{"formula": "hydroxyl-terminated monoclinic HfO2(-111) with 2.3 terminal and 2.3 bridged OH per nm²", "case": "band of the rock of CH3 bonded to Si (the lower in wavenumber of 2 such; one mode per cell) at the reacting site after the step O-H* + SiMe2(NMe2)2 → O-SiMe2(NMe2)* + HNMe2, A_cell = 1.3 nm²", "xc": "rev-vdW-DF2", "remark": "such values missed their lab check in r2SCAN+rVV10; the product may have lower forms", "vibrational frequency in the harmonic approximation [cm⁻¹]": 715}
{"formula": "B at a subsurface interstitial site of Al(111)", "case": "2.0 × 10¹⁴ B atoms/cm², most stable position down to a depth of 2.15 Å", "xc": "rev-vdW-DF2", "Δr_max (host atoms) [Å]": 0.17, "host-lattice strain energy [eV]": 0.36}
{"formula": "amorphous SiO2 with 4.1 OH per 100 Å² of surface", "case": "reaction O-H* + Hf(MeCp)2Me(OMe) → O-Hf(MeCp)2Me* + MeOH (Hf(MeCp)2Me(OMe) = methoxo(methyl)bis(methylcyclopentadienyl)hafnium) at a full inhibitor layer of (dimethylamino)trimethylsilane (bound by SiMe3(NMe2) + H* → SiC3H9* + C2H7N; 2.8 per nm²), slab cell with a surface area of 1.45 nm²", "xc": "rev-vdW-DF2//r2SCAN+rVV10", "remark": "not checked against measurements; a spectator ligand has slipped on or left its metal; one patch of a glass that a learned potential made; the slab has a lower form", "adsorbed-product state energy with respect to the isolated reactants [eV]": 2.57}
{"formula": "reaction CHNH2* → NH2* + CH* on Si-terminated MnP-type RhSi(011) (axes b < a < c)", "xc": "rev-vdW-DF2", "remark": "this method missed its lab check", "forward barrier E_a,fwd, referenced to the adsorbed reactant [eV]": 0.90}
{"formula": "4H-CSi", "case": "Cu substituting for C (CuC), 2a site, CN = 4 (Si), d_avg = 1.89 Å", "xc": "r2SCAN with HSE06 band edges", "remark": "a charge may not be stable; this method missed its lab check on levels", "zero-phonon line (ZPL) for electron capture at q = +2 [eV]": 1.79, "Franck–Condon shift for electron capture at charge +2 [eV]": 0.49, "mean phonon energy of the q → q − 1 electron-capture transition with q = +2 [meV]": 62, "Huang–Rhys factor S (lower bound, electron capture, q = +2)": 7.8, "classical energy barrier to non-radiative electron capture by the defect in charge state +2 [eV]": 0.88, "PL band width W(300 K) for electron capture by the +2 state [eV]": 0.45}
{"formula": "Si-for-Al substitution at the Σ9 (221)[1-10] STGB of CsCl-type RuAl", "case": "area per solute atom of 0.80 nm²", "xc": "RPBE", "remark": "not checked against measurements", "segregation energy at the most stable site, relative to a substitutional site in bulk RuAl (negative = favorable segregation) [eV]": -0.32}
{"formula": "gaseous In(SiH3)2", "case": "name: bis(silyl)indium", "xc": "binary-encounter-Bethe (BEB) theory on Hartree-Fock orbitals with an ωB97M-V threshold", "remark": "not checked against measurements", "k_iz (Maxwellian, T_e = 2 eV) [m³/s]": 1.2e-15, "k_iz (Maxwellian, T_e = 3 eV) [m³/s]": 6.1e-15, "k_iz (Maxwellian, T_e = 5 eV) [m³/s]": 2.9e-14, "k_iz (Maxwellian, T_e = 10 eV) [m³/s]": 1.2e-13}
{"formula": "O vacancy in amorphous In–Ga–Zn–O with a cation ratio In:Ga:Zn of 3:2:1", "case": "mean of the samples", "xc": "DD-PBE0 + transition-state theory with r2SCAN prefactors", "remark": "a learned potential made the glass; not checked against measurements", "log10 D (cm²/s) at 100 °C, E_F at the CBM, with trapping in charge state 0": -24.4, "log10 D (cm²/s) at 200 °C, E_F at the CBM, with trapping in charge state 0": -19.3, "log10 D (cm²/s) at 300 °C, E_F at the CBM, with trapping in charge state 0": -16.0, "log10 D (cm²/s) at 400 °C, E_F at the CBM, with trapping in charge state 0": -13.7}
{"formula": "F on O's site in amorphous InGaZnO4", "case": "at an O site originally bonded to Zn at 1.97 Å, In at 2.06 Å, In at 2.20 Å, In at 2.21 Å, Fermi level at the conduction band minimum, against ½F2 and ½O2", "xc": "r²SCAN", "remark": "a learned potential made the glass; not checked against measurements; one site in one model; the ion has left its site, so it's more like an interstitial near a neutral vacancy", "formation energy of the defect in the -1 charge state [eV]": -0.22}
{"formula": "cubic CoSi", "sg": "P213", "case": "complex of one Si atom on an Co site and one Co vacancy", "xc": "GGA-PBEsol", "remark": "the same calculation in r2SCAN missed its lab check on diffusion in compounds", "effective energy of formation of the defect at 300 °C, stoichiometric crystal [eV]": 5.29}
{"formula": "polar orthorhombic (Pca21) Hf0.5Zr0.5O2 with Y on 12.5% of the cation sites and Ta on 12.5% of the cation sites", "case": "stress-free, one quasi-random Hf12Zr12Y4Ta4O64 cell, uniform polarization reversal with oxygen crossing the cation planes, through Pbcm", "xc": "r2SCAN+rVV10", "transition-state cell volume normalised by the number of cation sites [Å^3]": 33.13, "computed electronic band gap (at the transition state) [eV]": 3.99}
{"formula": "AlN(10-10) (clean surface)", "case": "surface Al atom (bonded to 3 N, and to Br of the adsorbate; 0.1 Å above the adsorbate-free surface's top heavy atom) beside reacted HBr (split into Br (on Al) and H (on N)), surface concentration Γ = 1.08 nm⁻²", "xc": "HSE06 ΔSCF on r2SCAN+rVV10 geometries", "remark": "its lab check passed, but had no case like this; its calibration, in a metal, may not carry over; other products may be lower", "Al 2p3/2 XPS peak position on a binding-energy scale zeroed at the adsorbate-free surface's vacuum level and calibrated with one measured line [eV]": 78.21}
{"formula": "orthorhombic O2Zr", "sg": "Pca21", "case": "As in an interstitial position (As_i)", "xc": "r²SCAN", "remark": "this charge state isn't settled", "Bader charge of the As atom in charge state +5 [e]": 2.88, "Bader charge of the As atom in charge state +3 [e]": 1.84, "Bader charge of the As atom in charge state +1 [e]": 0.78}
{"formula": "gas-phase reaction WF5(OH) → WF4(OH) + F", "xc": "a collision-limit estimate on ωB97M-V//PBE0-D3(BJ)", "remark": "not checked against measurements", "log10 k_∞ (s⁻¹), upper bound, 200 °C": -32.5, "log10 k_∞ (s⁻¹), upper bound, 300 °C": -23.9, "log10 k_∞ (s⁻¹), upper bound, 400 °C": -17.8}
{"formula": "Cl on O's site in amorphous Ga2O3", "case": "at an O site originally bonded to Ga at 1.86 Å, Ga at 1.86 Å, Ga at 1.91 Å", "xc": "HISS", "remark": "a learned potential made the glass; not checked against measurements; one site in one model; the ion has left its site, so it's more like an interstitial near a neutral vacancy; includes a lasting rearrangement of the glass", "(+/-) charge transition level below the CBM [eV]": 0.25}
{"formula": "clean (100)-oriented TiN surface", "case": "bis(ethylcyclopentadienyl)ruthenium adsorbed on a full inhibitor layer of butylamine (bound by BuNH2 → C4H10N* + ½ H2; 5.6 per nm²), 1.78 nm² periodic slab, gas held at 10 Pa", "xc": "transition-state theory on rev-vdW-DF2//r2SCAN+rVV10", "remark": "not checked against measurements; its electronic state is in doubt; with estimated vibrations", "log10 of the equilibrium fractional coverage by the intact molecule at 250 °C, ignoring reactions": -11.1}
{"formula": "reaction O2* → 2 O* on Ir(111) precovered with 1.2 (MeCp) per nm²", "case": "lateral cell area: 1.61 nm²", "xc": "rev-vdW-DF2", "remark": "this method missed its lab check on clean surfaces' barriers; any barrier to entering the layer is left out", "transition-state level on the energy profile, with the gas-phase reactant as zero [eV]": -1.65}
{"formula": "a-Si3N4 surface bearing 4.3 NH2 groups and 4.3 NH groups per nm²", "case": "reaction [C4H8O]* + Ru(dmbd)(CO)3 → [C4H8O]Ru(dmbd)(CO)2* + CO (Ru(dmbd)(CO)3 = tricarbonyl(2,3-dimethylbutadiene)ruthenium) at a full inhibitor layer of butanal (bound by butanal → C4H8O*; 0.9 per nm²), 1.16 nm² periodic slab, gas held at 10 Pa", "xc": "transition-state theory on rev-vdW-DF2//r2SCAN+rVV10", "remark": "not checked against measurements; a spectator ligand has slipped on or left its metal; its edge-sharing tetrahedra may be unusually reactive; no saddle was found; one patch of a glass that a learned potential made; the products lie above the transition state; the slab has a lower form; with estimated vibrations", "common logarithm of the net per-site reaction rate in s⁻¹ at 150 °C, competition from other reactions ignored": -23.2, "common logarithm of the net per-site reaction rate in s⁻¹ at 250 °C, competition from other reactions ignored": -18.7, "common logarithm of the net per-site reaction rate in s⁻¹ at 350 °C, competition from other reactions ignored": -15.6}
{"formula": "an isolated pair of neutral C and Lu atoms", "case": "lowest electronic state found, head-on collision, by centre-of-mass energy", "xc": "scalar-relativistic LDA", "remark": "not checked against measurements", "turning-point distance for a collision energy of 1 eV [Å]": 1.405, "turning-point distance for a collision energy of 3 eV [Å]": 1.342, "turning-point distance for a collision energy of 10 eV [Å]": 1.207, "turning-point distance for a collision energy of 30 eV [Å]": 1.035, "turning-point distance for a collision energy of 100 eV [Å]": 0.826, "turning-point distance for a collision energy of 300 eV [Å]": 0.631}
{"formula": "SiI2CH3* → CH3* + SiI2* on the Si-terminated ZrSi2(021) surface (c < a < b)", "xc": "rev-vdW-DF2", "remark": "this method missed its lab check; only an estimate, as no saddle converged", "forward barrier E_a,fwd, referenced to the adsorbed reactant [eV]": 1.47}
{"formula": "bcc Mo", "case": "substitutional Si atom (SiMo)", "xc": "GGA-PBEsol", "remark": "this method missed its lab check", "hydrostatic strain-induced shift in formation energy at ΔV/V = -1.5% [meV]": -91, "hydrostatic strain-induced shift in formation energy at ΔV/V = +1.5% [meV]": 84, "formation energy relative to the unstrained crystal at -2% biaxial strain in the (110) plane [meV]": -152, "formation energy relative to the unstrained crystal at +2% biaxial strain in the (110) plane [meV]": 105, "formation energy relative to the unstrained crystal at -1% strain under [100] uniaxial stress [meV]": -34, "formation energy relative to the unstrained crystal at +1% strain under [100] uniaxial stress [meV]": 22}
{"formula": "Al(CH3)3 + TaBr5 → Al(CH3)3Br + TaBr4 reaction with all species adsorbed on Al-terminated Al3Ta(110)", "xc": "r2SCAN+rVV10//rev-vdW-DF2", "remark": "this method puts whole depositions too far uphill", "surface reaction energy ΔE, each adsorbate in its own cell [eV]": -0.41}
{"formula": "AuAl2", "sg": "Fm-3m", "case": "interstitial Cl, under 1 bar each of HCl and H2, if no compound forms", "xc": "r²SCAN", "remark": "not checked against measurements", "common logarithm of the equilibrium Cl-to-host atom ratio in solid solution at 100 °C": -47.2, "common logarithm of the equilibrium Cl-to-host atom ratio in solid solution at 400 °C": -27.8, "common logarithm of the equilibrium Cl-to-host atom ratio in solid solution at 800 °C": -18.7}
{"formula": "C-covered Ru(10-11) surface (atomic C adlayer)", "case": "lateral cell area: 0.93 nm²", "xc": "r2SCAN+rVV10//rev-vdW-DF2", "remark": "the surface itself rearranges", "average formation energy per adsorbate at a coverage of 11.9 nm⁻², relative to gas-phase CH4 and H2 [eV]": 1.71, "average formation energy per adsorbate at a coverage of 13.0 nm⁻², relative to gas-phase CH4 and H2 [eV]": 1.75, "average formation energy per adsorbate at a coverage of 15.1 nm⁻², relative to gas-phase CH4 and H2 [eV]": 1.87}